DFT results

PBEsol on rescaled r2SCAN geometries run on Os in P6₃/mmc, No. 194, free-standing (0001) slab, 1.08 nm thick,, 5 atomic layers, with 7.7 N atoms/nm² adsorbed in an ordered layer on the top face (remark: this method missed its lab check on elements' work functions) finished: work function (mean of the top and bottom faces) = 5.70 eV
RPBE on rescaled r2SCAN geometries run on Pt₂Si in I4/mmm, No. 139, suspended 0.45 nm diameter [001]-oriented nanowire, 6 atoms per repeat, as Pt4Si2 (remark: this method missed its lab check on elements' work functions; partly reconstructed from the ideal cut; counted from a Fermi level inside its gap) finished: work function = 4.49 eV
RPBE//r2SCAN+rVV10 run on initially clean Al(100) after adsorption of 3.1 S atoms per nm², 1.27 nm² cell (remark: a rebuilt layer, which a real surface needn't reach; r2SCAN+rVV10 missed its lab check on level shifts) finished: work function = 4.43 eV, change in work function from the unmodified surface = 0.19 eV
rev-vdW-DF2//r2SCAN+rVV10 run on initially clean Au(100) after adsorption of 5.9 I atoms per nm², 1.34 nm² cell (remark: r2SCAN+rVV10 missed its lab check on level shifts) finished: work function = 5.32 eV, change in work function from the unmodified surface = 0.02 eV
r2SCAN+rVV10 run on initially clean Ag(111) after adsorption of 20.8 H atoms per nm², 0.86 nm² cell (remark: a rebuilt layer, which a real surface needn't reach; this method missed its lab check on level shifts) finished: work function = 4.72 eV, change in work function from the unmodified surface = 0.21 eV
rev-vdW-DF2//r2SCAN+rVV10 run on initially clean Rh(100) after adsorption of 27.9 F atoms per nm², 1.15 nm² cell (remark: a rebuilt layer, which a real surface needn't reach; its electronic state is in doubt; r2SCAN+rVV10 missed its lab check on level shifts; r2SCAN+rVV10's magnetism here may be an artefact) finished: work function = 6.81 eV, change in work function from the unmodified surface = 1.43 eV
rev-vdW-DF2//r2SCAN+rVV10 run on ZrN(100) from a bare start, with 7.2 N per nm² substituted, each by 2 O, 0.84 nm² cell (remark: a rebuilt layer, which a real surface needn't reach) finished: work function = 3.69 eV, change in work function from the unmodified surface = 0.96 eV
PBEsol on rescaled r2SCAN geometries run on Ti in P6₃/mmc, No. 194, suspended 0.61 nm diameter [21̄1̄0]-oriented nanowire, 5 atoms per repeat (remark: this method missed its lab check on elements' work functions; partly reconstructed from the ideal cut) finished: work function = 3.65 eV
r2SCAN run on Al₃Sc in Pm3̄m, No. 221, suspended 2.03 nm diameter [110]-oriented nanowire, 110 atoms per repeat, as Al82Sc28 (remark: this method missed its lab check on elements' work functions) finished: work function = 4.06 eV
rev-vdW-DF2 run on adlayer of acac on Al/Cu-terminated η2-CuAl(001) (axes b < c < a), 1.48 nm² cell, acac: acetylacetonate finished: work function (2.7 per nm²) = 2.65 eV, mean Bader charge per adsorbate (2.7 per nm²) = -1.12 e, work function (3.4 per nm²) = 2.55 eV, mean Bader charge per adsorbate (3.4 per nm²) = -1.15 e, work function (4.1 per nm²) = 2.49 eV, mean Bader charge per adsorbate (4.1 per nm²) = -1.16 e
r2SCAN run on AuAl2 in Fm-3m, free-standing 1.04 nm thick (111) film, 9 atomic layers, both faces Al-terminated and cut 0.87 Å above the next Au layer (remark: this method missed its lab check on elements' work functions) finished: work function = 4.21 eV
PBEsol on rescaled r2SCAN geometries run on Nb in Im3̄m, No. 229, free-standing (110) slab, 0.7 nm thick,, 3 atomic layers, with 6.4 F atoms/nm² adsorbed in an ordered layer on the top face (remark: this method missed its lab check on elements' work functions) finished: work function (mean of the top and bottom faces) = 4.49 eV